1. splitting of the SiF-Si bond by HF₂⁻ beneath the dimer of a water-solvated nine-atom Si(100) cage with dangling bonds saturated by hydrogen, 3 additional explicit H₂O, etchant at 1 mol L⁻¹, associative reaction path: PBE0-D3(BJ)/SMD//B3LYP-D4 (remark: this method missed its lab check; no saddle was found, so a constrained structure stands in for it; in ωB97M-V/SMD it lies below a neighboring minimum, so is no barrier from that side) ΔG_TS2 (Si-Si breaking, T = 25 °C, relative to the free reactants) 70.3 kJ mol⁻¹
2. acid-promoted hydrolysis of the Si–C linkage in Si(OH)₃–CH₂SiH₃ (model compound for SiC or SiCO) with aqueous H₃O⁺, dissociative mechanism, 2 additional explicit waters, etchant concentration 1 mol/L: r²SCAN-D4/SMD//B3LYP-D4 (remark: this method missed its lab check; no saddle was found, so a constrained structure stands in for it; probably too high, as the hydronium must stay beside the bond) Gibbs energy of the second transition state relative to the separated reactants (Si-C breaks, 25 °C) 125.7 kJ/mol
3. Si-H bond cleavage in Si(SiH₃)₃-H (Si cluster model) by aqueous NH₃, direct mechanism with no adduct intermediate, 3 additional explicit waters, etchant concentration 1 mol/L: r²SCAN-D4/SMD//B3LYP-D4 (remark: this method missed its lab check; in ωB97M-V/SMD it lies below a neighboring minimum, so is no barrier from that side) Gibbs free energy of the second transition state (H transfer) relative to the separated reactants at 25 °C 142.1 kJ mol⁻¹
4. hydrolytic Si–O bond scission of Si(OH)F₂-OH by H₃O⁺ in aqueous acid, 3 additional explicit H₂O, etchant at 1 mol L⁻¹, associative reaction path: r²SCAN-D4/SMD//B3LYP-D4 (remark: this method missed its lab check; in ωB97M-V/SMD it lies below a neighboring minimum, so is no barrier from that side; probably too high, as the hydronium must stay beside the bond) Gibbs free energy of the second transition state (H transfer) relative to the separated reactants at 25 °C 45.9 kJ mol⁻¹, ΔG(TS3, H transfer) vs. separated reactants at 25 °C 46.4 kJ mol⁻¹
5. Ge-O bond breaking by HF(aq) plus H₃O⁺(aq) in GeO₂ modeled as a GeCl₂(OH)-OGeH₃ cluster, 1 M pre-complexed etchant, +3 explicit H2O, associative route: r²SCAN-D4/SMD//B3LYP-D4 (remark: this method missed its lab check; in ωB97M-V/SMD it lies below a neighboring minimum, so is no barrier from that side) Gibbs free energy of the second transition state (H transfer) relative to the separated reactants at 25 °C 20.8 kJ mol⁻¹
6. reaction of the HF₂⁻ anion with Si(NH₂)₃–NHSi(CH₃)₃ (model compound for SiCN) that cleaves the Si–N linkage in water, 3 additional explicit H₂O, etchant at 1 mol L⁻¹, associative reaction path: LC-ωPBE-D3(BJ)/SMD//B3LYP-D4 (remark: this method missed its lab check; in ωB97M-V/SMD it lies below a neighboring minimum, so is no barrier from that side) Gibbs free energy of the second transition state (H transfer) relative to the separated reactants at 25 °C 15.9 kJ mol⁻¹
7. aqueous cleavage of the Si-O bond of SiH2(OSiH3)-OSiH3 (a cluster model of hydrogen silsesquioxane) by water (helped by H3PO4), 3 additional explicit H₂O, etchant at 1 mol L⁻¹, associative reaction path: ωB97M-V/SMD//B3LYP-D4 (remark: this method missed its lab check; in ωB97M-V/SMD it lies below a neighboring minimum, so is no barrier from that side) Gibbs free energy of TS2 (Si–O bond cleavage with H transfer) relative to the separated reactants at 25 °C 73.0 kJ mol⁻¹
8. reaction of the OH⁻ anion with SiH₂(OH)–GeH₃ (model compound for SiGe) that cleaves the Si–Ge linkage in water, 3 additional explicit H₂O, etchant at 1 mol L⁻¹, associative reaction path: ωB97M-V/SMD//B3LYP-D4 (remark: this method missed its lab check; in ωB97M-V/SMD it lies below a neighboring minimum, so is no barrier from that side) Gibbs free energy of TS2 (Si–Ge bond cleavage) relative to the separated reactants at 25 °C -0.8 kJ mol⁻¹
9. aqueous cleavage of the Si-N bond of SiCl(OH)2-NHSiH3 (a cluster model of nitride with leftover Cl) by water, model with 3 extra explicit waters, reacting associatively in pure water: r²SCAN-D4/SMD//B3LYP-D4 (remark: this method missed its lab check; in ωB97M-V/SMD it lies below a neighboring minimum, so is no barrier from that side) Gibbs free energy of the second transition state (H transfer) relative to the separated reactants at 25 °C 39.7 kJ mol⁻¹, ΔG(TS3, H transfer) vs. separated reactants at 25 °C 42.2 kJ mol⁻¹
10. H₃O⁺-mediated Ge–O bond hydrolysis in GeCl₂(OH)–OGeH₃ (GeO₂ cluster model) in aqueous solution, 3 additional explicit H₂O, etchant at 1 mol L⁻¹, associative reaction path: ωB97M-V/C-PCM//B3LYP-D4 (remark: this method missed its lab check; in ωB97M-V/SMD it lies below a neighboring minimum, so is no barrier from that side) Gibbs free energy of the second transition state (H transfer) relative to the separated reactants at 25 °C 54.9 kJ mol⁻¹, ΔG(TS3, H transfer) vs. separated reactants at 25 °C 50.6 kJ mol⁻¹
11. wet-etch step in which HF in water breaks the Si-Ge bond of the SiGe cluster model SiH₂(OH)-Ge(GeH₃)₃, 3 additional explicit H₂O, etchant at 1 mol L⁻¹, associative reaction path: r²SCAN-D4/SMD//B3LYP-D4 (remark: this method missed its lab check; in ωB97M-V/SMD it lies below a neighboring minimum, so is no barrier from that side) Gibbs free energy of TS2 (Si–Ge bond cleavage) relative to the separated reactants at 25 °C 48.2 kJ mol⁻¹
12. the aqueous cleavage of the Zr-N bond of ZrF3-NHZr(OH)3 (a cluster model of the oxidised surface of a nitride of Zr) by H2O2 (keeping its O-O bond), 3 further explicit waters, etchant at 1 mol/L, a path on which the metal first binds the new group: PBE0-D3(BJ)/SMD//B3LYP-D4 (remark: this method missed its lab check; in ωB97M-V/SMD it lies below a neighboring minimum, so is no barrier from that side; includes the metal's uptake of water; the metal may hold too few waters; forms with a further bridge, which can be much lower, were left out) Gibbs free energy of the second transition state (H transfer) relative to the separated reactants at 25 °C -131.3 kJ mol⁻¹
13. aqueous cleavage of the B-O bond of B(OH)2-OPO(OH)2 (a cluster model of borophosphosilicate glass) by water (helped by H3PO4), 3 additional explicit H₂O, etchant at 1 mol L⁻¹, associative reaction path: ωB97M-V/SMD//B3LYP-D4 (remark: this method missed its lab check; in ωB97M-V/SMD it lies below a neighboring minimum, so is no barrier from that side) Gibbs free energy of the second transition state (H transfer) relative to the separated reactants at 25 °C 2.0 kJ mol⁻¹
14. splitting of the B(OH)₂-OSi(OH)₃ cluster (borosilicate glass model) at its B-O linkage by HF with H₃O⁺ participation in aqueous medium, 1 M pre-complexed etchant, +3 explicit H2O, associative route: ωB97M-V/C-PCM//B3LYP-D4 (remark: this method missed its lab check; in ωB97M-V/SMD it lies below a neighboring minimum, so is no barrier from that side) Gibbs free energy of the second transition state (H transfer) relative to the separated reactants at 25 °C 9.2 kJ mol⁻¹
15. the aqueous cleavage of the Hf-O bond of HfF3-OSi(OH)3 (a cluster model of a silicate of Hf) by HF, 3 further explicit waters, etchant at 1 mol/L, a path on which the metal first binds the new group: ωB97M-V/SMD//B3LYP-D4 (remark: this method missed its lab check; in ωB97M-V/SMD it lies below a neighboring minimum, so is no barrier from that side; includes the metal's uptake of water; the metal may hold too few waters; forms with a further bridge, which can be much lower, were left out) Gibbs free energy of the second transition state (H transfer) relative to the separated reactants at 25 °C -45.0 kJ mol⁻¹, ΔG(TS3, H transfer) vs. separated reactants at 25 °C -84.5 kJ mol⁻¹
16. splitting of SiH₃-Br at the Si-Br bond by F⁻ under aqueous conditions, 3 additional explicit H₂O, etchant at 1 mol L⁻¹, associative reaction path: r²SCAN-D4/SMD//B3LYP-D4 (remark: this method missed its lab check; no saddle was found, so a constrained structure stands in for it) Gibbs free energy of TS2 (Si–Br bond cleavage) relative to the separated reactants at 25 °C -16.2 kJ mol⁻¹
17. aqueous reaction Si(NHSiH₃)₂(NH₂)-NHSiH₃ + HF + H₃O⁺ (Si–N cleavage, silicon nitride cluster model), 1 M pre-complexed etchant, +3 explicit H2O, associative route: LC-ωPBE-D3(BJ)/SMD//B3LYP-D4 (remark: this method missed its lab check; in ωB97M-V/SMD it lies below a neighboring minimum, so is no barrier from that side) Gibbs free energy of the second transition state (H transfer) relative to the separated reactants at 25 °C -57.3 kJ mol⁻¹
18. Si-H bond cleavage in SiH(SiH₃)₂-H (Si cluster model) by aqueous NH₃, direct mechanism with no adduct intermediate, 3 additional explicit waters, etchant concentration 1 mol/L: LC-ωPBE-D3(BJ)/SMD//B3LYP-D4 (remark: this method missed its lab check; in ωB97M-V/SMD it lies below a neighboring minimum, so is no barrier from that side) Gibbs free energy of the second transition state (H transfer) relative to the separated reactants at 25 °C 150.3 kJ mol⁻¹
19. aqueous cleavage of the Ge-Si bond of Ge(OSiH3)(SiH3)2-SiH3 (a cluster model of SiGe under its native oxide) by F⁻, 3 additional explicit H₂O, etchant at 1 mol L⁻¹, associative reaction path: PBE0-D3(BJ)/SMD//B3LYP-D4 (remark: this method missed its lab check; in ωB97M-V/SMD it lies below a neighboring minimum, so is no barrier from that side) Gibbs energy of the second transition state relative to the separated reactants (Ge-O forms and Ge-Si breaks, 25 °C) 143.1 kJ/mol
20. aqueous cleavage of the Si-Ge bond of Si(OSiH3)2(GeH3)-GeH3 (a cluster model of SiGe under its native oxide) by water, neat H₂O, direct path not via an adduct, 3 added explicit H₂O: ωB97M-V/SMD//B3LYP-D4 (remark: this method missed its lab check; in ωB97M-V/SMD it lies below a neighboring minimum, so is no barrier from that side) Gibbs free energy of the second transition state (H transfer) relative to the separated reactants at 25 °C 44.7 kJ mol⁻¹
21. NH₃-assisted hydrolysis of the Si-Cl bond of Si(SiH₃)₃-Cl (cluster model of halogen-etched Si) in water, 3 additional explicit H₂O, etchant at 1 mol L⁻¹, associative reaction path: PBE0-D3(BJ)/SMD//B3LYP-D4 (remark: this method missed its lab check; in ωB97M-V/SMD it lies below a neighboring minimum, so is no barrier from that side) Gibbs free energy of TS2 (Si–Cl bond cleavage with 2 H transfers) relative to the separated reactants at 25 °C 14.3 kJ mol⁻¹
22. Ge-O bond breaking by H₃PO₄(aq) in a cluster model of germanium (GeH₂(GeH₃)-OH), 3 additional explicit H₂O, etchant at 1 mol L⁻¹, associative reaction path: PBE0-D3(BJ)/SMD//B3LYP-D4 (remark: this method missed its lab check; no saddle was found, so a constrained structure stands in for it) Gibbs free energy of TS2 (Ge–O bond cleavage) relative to the separated reactants at 25 °C 17.0 kJ mol⁻¹
23. B–F bond cleavage in [B(OH)F₂–F]⁻ via acid hydrolysis with aqueous H₃O⁺, dissociative mechanism, 3 additional explicit waters, etchant concentration 1 mol/L: ωB97M-V/SMD//B3LYP-D4 (remark: this method missed its lab check; no saddle was found, so a constrained structure stands in for it) G(TS2) − ΣG(isolated reactants) for the B–O bond-forming step at 25 °C 72.7 kJ mol⁻¹
24. H₃PO₄-assisted hydrolysis of the B–N bond in the SiBN cluster model B(OH)₂-NHSiH₃ in aqueous solution, 3 additional explicit H₂O, etchant at 1 mol L⁻¹, associative reaction path: LC-ωPBE-D3(BJ)/SMD//B3LYP-D4 (remark: this method missed its lab check; in ωB97M-V/SMD it lies below a neighboring minimum, so is no barrier from that side) Gibbs free energy of the second transition state (H transfer) relative to the separated reactants at 25 °C 10.4 kJ mol⁻¹